filled skutterudite SrPt4Ge12 by DFT (r2SCAN) => EFG Vzz (Sr) 0.00 ×10²¹ V/m², EFG Vzz (Ge) 5.23 ×10²¹ V/m², quadrupole asymmetry parameter for germanium 0.08, magnitude of the Ge quadrupole coupling constant 24.8 MHz, max. NQR freq. (Ge) 4.13 MHz